Simulation summary

r²SCAN+rVV10+SOC run on Pt₅Al (space group P4/mmm, no. 123), (101) surface, 10.8 Å slab finished: electronic DOS in a window of about ±0.2 eV centered on the Fermi energy = 0.833 states/eV per atom
DFT (r2SCAN) run on PtSi2 (space group Pnnm), (010) surface, 12.0 Å film finished: electronic DOS in a window of about ±0.2 eV centered on the Fermi energy = 0.415 states/eV per atom
DFT (PBEsol) run on Pt₄CuSn (space group C2/m, no. 12), (100) surface, 8.8 Å slab finished: electronic DOS in a window of about ±0.2 eV centered on the Fermi energy = 0.747 states/eV per atom
r²SCAN+rVV10 run on Zr₂CoNi (space group P2₁/m, no. 11), (100) surface, 9.8 Å slab finished: electronic DOS in a window of about ±0.2 eV centered on the Fermi energy = 0.845 states/eV per atom
DFT (PBEsol) run on Pd₃Sb₂ (space group Ibam, no. 72) finished: electronic DOS in a window of about ±0.2 eV centered on the Fermi energy = 0.399 states/eV per atom, G_Hill = 32.35 GPa, Young's modulus (Voigt–Reuss–Hill average) = 89.45 GPa, ν_VRH = 0.383, aggregate compressional wave velocity V_P = 4.117 km s⁻¹, aggregate shear-wave velocity V_S = 1.795 km s⁻¹
DFT (PBEsol) run on Ni₆SbTe₂ (space group I4mm, no. 107) finished: electronic DOS in a window of about ±0.2 eV centered on the Fermi energy = 0.712 states/eV per atom
DFT (r2SCAN) run on Rh₂Pt₇ (space group P-31m, no. 162), (10-10) surface, 12.4 Å slab finished: electronic DOS in a window of about ±0.2 eV centered on the Fermi energy = 1.767 states/eV per atom
DFT (r2SCAN) run on PtPd4Bi (space group C2/m), (100) surface, 9.3 Å film finished: electronic DOS in a window of about ±0.2 eV centered on the Fermi energy = 0.670 states/eV per atom
HISS run on Ta₂Pt₄Ni₃ (space group C2/m, no. 12) finished: electronic DOS in a window of about ±0.2 eV centered on the Fermi energy = 0.405 states/eV per atom
SOGGA run on La2SnO (space group P4/nmm), (100) surface, 9.4 Å film finished: electronic DOS in a window of about ±0.2 eV centered on the Fermi energy = 0.431 states/eV per atom
DFT (PBEsol) run on SrAu₂Ga₂Sn, slab model of the (11-20) surface, approximately 9 Å thick, with Cd on the outermost Au sites finished: electronic DOS in a window of about ±0.2 eV centered on the Fermi energy = 0.402 states/eV per atom
GAM run on RbMnVBr₆ (space group P312, no. 149) finished: electronic DOS in a window of about ±0.2 eV centered on the Fermi energy = 0.807 states/eV per atom, spin polarization near E_F = 100 %, highest spin magnetic moment among all atomic sites = 4.498 μ_B
DFT (PBEsol) run on LaRhGe (space group C2/m, no. 12), (001) surface, 20.7 Å slab finished: electronic DOS in a window of about ±0.2 eV centered on the Fermi energy = 0.490 states/eV per atom
DFT (PBEsol) run on Zr₂Ni₂Sn (space group P4₂/mnm, no. 136), (100) surface, 3.5 Å slab finished: electronic DOS in a window of about ±0.2 eV centered on the Fermi energy = 1.215 states/eV per atom
hybrid DFT (HSE06) run on TaRuSi (space group P2₁/m, no. 11), (010) surface, 3.7 Å slab finished: electronic DOS in a window of about ±0.2 eV centered on the Fermi energy = 0.538 states/eV per atom
hybrid DFT (HSE06) run on MoPd₃ (space group R-3m, no. 166), (10-10) surface, 7.9 Å slab finished: electronic DOS in a window of about ±0.2 eV centered on the Fermi energy = 0.663 states/eV per atom